Computed values

[r2SCAN+U shifted to the HSE06 gap] Fe₃MnO₂₄P₆Sn₂ (R3, #146): refractive index at 589 nm (across c) = 1.97, refractive index at 589 nm (along c) = 1.90
[r2SCAN+rVV10] GeSb₂Se₄ (R3m, #160): electrons per atom (filled shells, Se 4p) = 4.4, band centre from the valence band top (filled shells, Se 4p) = -3.44 eV